Calculated properties

compound  space group  method  remark  energy of mixing from Co5Al3 and Co5In3 in the Im-3m structure [meV/atom]
Co5AlIn2 intermetallic  I4/mmm, No. 139  r2SCAN  doubtful: the cell and its end members may not have kept one structure  53.80
Co5Al2In  I4/mmm  PBEsol  doubtful: the cell and its end members may not have kept one structure  57.76